Calculated properties

With VASP (PBE+U), we obtain for 800 nm thick Ga20In16N36 with a doping level of 4E17/cm³ and containing Hg-O centers a decimal logarithm of the non-radiative Shockley–Read–Hall lifetime of -4.28 s, a Voc of 1.44 V, a power conversion efficiency of 20.8 % and a dark current density (log10) of -28.5 A/cm².
Calculations on the Mg-Hf-Pd compound Mg3Hf3Pd2 (space group P4/mmm) with PBEsol yield a volume of 19 Å^3/atom.